Simulation summary

At the r2SCAN+rVV10 level, the reaction O-H* + HfCl4 → O-HfCl3* + HCl (first ligand exchange) on amorphous InGaZnO$_4$ with 6.9×10¹⁴ OH/cm² (slab model with a 1.16 nm² lateral cell) (remark: one patch of a glass that a learned potential made) shows a R(H-Cl) in the transition-state geometry, new bond of 1.47 Å, a R(Hf-O) in the transition-state geometry, new bond of 1.96 Å, a TS bond length of the O–H bond that is cleaved of 1.30 Å, a TS bond length of the Hf–Cl bond that is cleaved of 3.47 Å and a lower limit of the transition-state imaginary frequency of 214 cm^-1.
At the CCSD(T)//PBE0-D3(BJ) level, the gas-phase reaction SnH3(OEt) → SnH3 + OEt (remark: not checked against measurements) shows a bond-breaking enthalpy at 298 K of 329.0 kJ/mol.
According to harmonic transition-state theory on optB88-vdW//rev-vdW-DF2, the reaction Al(CH3CH(CH2)CH3)(Cp)* → Al(CH3CH(CH2)CH3)* + (Cp)* on Al-terminated Al3Ta(110) (remark: the same calculation in rev-vdW-DF2 missed its lab check on barriers) has a decadic logarithm of the forward rate coefficient in s⁻¹ at 200 °C of 6.8, a decadic logarithm of the forward rate coefficient in s⁻¹ at 300 °C of 7.9, a decadic logarithm of the forward rate coefficient in s⁻¹ at 400 °C of 8.6 and a log10 of the backward rate constant in site⁻¹ s⁻¹ at 300 °C and unit coverages of 7.8.
At the r2SCAN+rVV10 level, the reaction Si-O + HF → Si-F + H-O of one molecule with one Si-O bond in FSG (SiOF) with 7 at.% F (modeled as Si$_{36}$F$_8$O$_{68}$) (at one 1.62 Å bond picked for a low transition state, with the attacked Si bonded to 1 F and 3 O, and the leaving O to 2 Si at an angle of 122° to the bond, in the product) (remark: the glass is a bond-switching model; the attacked bond doesn't fully break) shows an atoms-in-molecules (AIM) charge on the Si undergoing attack of 3.28 e, an atoms-in-molecules (AIM) net charge of the leaving oxygen of -1.47 e, a partial charge (Bader) on the molecule's F of -0.85 e and a transferred-H Bader charge of 0.67 e.
At the transition-state theory on ωB97M-V//r2SCAN+rVV10 level, the reaction Mo(CO)6 → Mo(CO)5* + CO at a full inhibitor layer of butyl(dimethylamino)dimethylsilane (bound by SiMe2(nBu)(NMe2) + H* → SiC6H15* + C2H7N; 2.1 per nm²) on amorphous SiO$_2$ with 4.1 OH per 100 Å² of surface (lateral cell area 1.45 nm², under 10 Pa of gas) (remark: not checked against measurements; one patch of a glass that a learned potential made; the slab has a lower form; with estimated vibrations) shows an Arrhenius activation energy of the reaction from the adsorbed state at 250 °C of 1.47 eV, a common logarithm of the forward reaction rate coefficient (per second, from the adsorbed state) at 250 °C of -2.0, a log10 of the back-reaction rate constant in s⁻¹ at 250 °C of 8.5 and a log10 of the reaction probability at 250 °C of -14.9.
At the PBE0-D3(BJ)//ωB97X-D3(BJ) level, the gas-phase dissociative electron attachment e⁻ + CuCp → Cu + Cp⁻ (remark: not checked against measurements) shows a reaction threshold energy from thermochemistry at 0 K of 0.41 eV.
At the a collision-limit estimate on CCSD(T)//PBE0-D3(BJ) with Lindemann falloff level, the gas-phase reaction SiCl(CH3)3 → SiCl(CH2)(CH3)2 + H (remark: not checked against measurements) shows a log₁₀ k$_{ub}$ (s⁻¹), upper bound at T = 300 °C and p(N$_2$) = 100 Pa of -21.1.
According to r2SCAN-D4//ωB97X-D3(BJ), the fragmentation of an isolated IrF$_3$(NH$_2$) molecule into IrF$_3$⁻ and NH$_2$ upon electron attachment (remark: not checked against measurements; a ground state's spin is unsure) has a reaction threshold energy from thermochemistry at 0 K of 0.59 eV.
At the LDA level, wurtzite GaN doped with 50% In on the cation sites (stress-free, Ga$_{24}$In$_{24}$N$_{48}$ SQS supercell, one configuration) (remark: the same calculation in r2SCAN+rVV10 missed its lab check) shows an ion-clamped dielectric constant perpendicular to c of 7.23 and an electronic dielectric constant along [0001] of 7.43.
According to r2SCAN+rVV10, the etch step (*Ge)(*GeH)2GeH + HF(g) + NH3(g) → (*Ge)(*GeH)2GeF + H2(g) + NH3(g) (HF replacing H, with NH3 as the proton's relay) on H-Ge(110) surface with each top Ge atom singly terminated (simulation box with 1.36 nm² in-plane area) has a Ge-F distance at the transition state (a bond that the reaction forms) of 1.87 Å, a N-H distance at the transition state (a bond that the reaction forms) of 1.02 Å, a H-H distance at the transition state (a bond that the reaction forms) of 0.98 Å, a scissile F–H bond length in the transition structure of 1.95 Å, a scissile N–H bond length in the transition structure of 1.33 Å and a scissile Ge–H bond length in the transition structure of 1.84 Å.
According to rev-vdW-DF2, the formation of Al(CH$_3$)$_2$* and CH$_3$* from Al(CH$_3$)$_3$* on the (110) facet of Mo already carrying 7.1 CH$_3$* per nm² (slab area 1.12 × 10⁻¹⁴ cm² per cell) (remark: this method missed its lab check on clean surfaces' barriers; the layer rearranges into a higher form than its reference, and a lower one may exist; getting through the layer probably has a higher barrier) has an activation energy from the adsorbed reactant of 0.71 eV and a transition-state energy relative to the gas-phase reactant of 0.15 eV.
At the r²SCAN level, the N$_{P}$ defect in indium phosphide (charge-state-specific ground-state geometry) shows a relaxation volume ΔV$_{rel}$ of the 0 charge state of -25.2 Å^3, a slope of the defect formation energy versus biaxial strain in the (001) plane (tensile positive) for charge state 0 of 97 meV/% and a dE_f/dε (uniaxial stress ∥ [110], tensile ε > 0, q = 0) of 48 meV/%.
At the r²SCAN level, V_O with added H near the a-Al$_2$O$_3$/a-In$_3$GaZn$_2$O$_8$ interface (z = 0.4 Å into amorphous Al$_2$O$_3$, with z = 0 at interface 2) (remark: one site in one model; includes a wider rearrangement of the stack; not checked against measurements) shows an energy gain on capture of a free H atom (positive if bound) without change of the charge state +1 of 3.47 eV.
At the PBEsol on r2SCAN geometries level, an isolated Zn atom dissolved in borosilicate glass (B/Si = 4/15) (q = +1 e, Fermi level in mid-gap, arithmetic mean over the global-minimum sites of the cells) (remark: not checked against measurements; the glass is a bond-switching model) shows an insertion energy relative to bulk Zn of 2.46 eV and a solution energy relative to a free zinc atom of 0.88 eV.
According to r²SCAN, an O atom (bonded to 2 In and 2 Ga; 2.33 Å from the defect) at an O vacancy (charge +2; the missing O was bonded to 1 In and 2 Ga; nearest metals Ga at 2.4 Å, In at 2.5 Å, Ga at 2.9 Å, Ga at 2.9 Å and Ga at 3.3 Å) in amorphous InGaZnO_x (In/Ga/Zn molar ratio 1/4/1) (remark: such values missed their lab check; a learned potential made the glass) has a ¹⁷O C_Q of 2.35 MHz and an EFG asymmetry parameter η of 0.57.
According to PBEsol, a single Cu adatom on Zn-substituted Ta(110) (Zn in 1/4 of the top layer) (remark: the same calculation in r2SCAN+rVV10 missed its lab check on metal adatoms; the added element's arrangement is assumed) has a ΔE$_{ads}$ from the free atom (negative = exothermic) of -3.837 eV.